Simulation summary

bare h-La2O3(0001), C atom (bonded to 3 H and C) of intact adsorbed acetic acid, θ = 0.83 nm⁻² / HSE06 ΔSCF on r2SCAN+rVV10 geometries (remark: its lab check passed, but had no case like this; at best metastable, as a reacted form is lower; a little less sure, as it converged slowly) / binding energy E_b of the carbon 1s level with respect to the vacuum level of the surface without adsorbates (calibrated to one measured line) 289.36 eV
MoSi2 (#139), cleavage along a (001) plane doped with P at Si sites, C11b structure with 2.44 P atoms per nm² (equivalently 1 per 4 2D primitive cells), neutral cell, separation between planes 1.33 Å apart, both cleavage faces terminated by Si / DFT-r2SCAN / rigid decohesion energy at an opening of 2.2 Å 4.287 J/m² / rigid separation energy in the large-separation limit 4.605 J/m²
the reaction SiH3N(CH3)2* → SiH2N(CH3)2* + H* on Si-terminated tetragonal WSi2(112) precovered with 12.9 O per nm², 1.24 nm² cell / rev-vdW-DF2 (remark: this method missed its lab check on clean surfaces' barriers; the surface itself rearranges; may include a further rebuilding of the surface; any barrier to entering the layer is left out) / E_a,app (from the gas-phase reactant) -0.17 eV
Ir(hfac)(CO)2 adsorbed on Ir(211) precovered with 5.5 H per nm², 1.82 nm² cell, hfac: hexafluoroacetylacetonate / RPBE//rev-vdW-DF2 (remark: the same calculation in rev-vdW-DF2 missed its lab check on clean surfaces; an adsorbed state may be short-lived) / change in adsorption energy relative to the clean surface (positive = weaker binding) 1.44 eV
non-crystalline In–Ga–Zn oxide with [In]:[Ga]:[Zn] = 1:3:2, Ga atom (bonded to 5 O at 1.88 to 2.09 Å), quenched structure 6, no defects / HSE06 on r2SCAN geometries (remark: such values missed their lab check; a learned potential made the glass) / C_Q (e²qQ/h) of ⁷¹Ga -14.0 MHz
the aqueous cleavage of the Si-Br bond of Si(SiH3)3-Br (a cluster model of silicon after a halogen's etch) by water, 4 further explicit waters, in pure water, associative path / LC-ωPBE-D3(BJ)/SMD//B3LYP-D4 (remark: this method missed its lab check; rough, as its top isn't a saddle) / ΔG‡ at 25 °C (maximum rise in G from the reactants or any prior minimum) 35.8 kJ/mol / log10 of the Eyring rate constant per bond (s⁻¹) in pure water at 25 °C 6.5
monoclinic ZrO2 (P21/c), Cl on O's site, on the O site with 3 Zr neighbours at a mean 2.09 Å, net spin 0 μB at charge +3 and 1 μB at charge +2, in a metastable form at charge +2 / DFT-r2SCAN (remark: it has rearranged away from the named sites; the same atoms are lower as another defect; one charge is never the lowest (negative U); one charge would lose its carrier to a band; the host also self-traps holes; such energies were too low in their lab check) / vertical optical ionization energy, hole to the valence band, initial charge state +3 3.11 eV
InAlP2 (P-4m2) with Zn on 3.12% of the In sites (3.4×10²⁰ cm⁻³), ordered alloy, periodic array of neutral dopants, at the undoped r2SCAN lattice, no spin-orbit coupling / DFT-r2SCAN (remark: not checked against measurements) / Fermi energy measured down from the top of the valence band in the dopant-free host with as many holes and a uniform neutralizing background 0.151 eV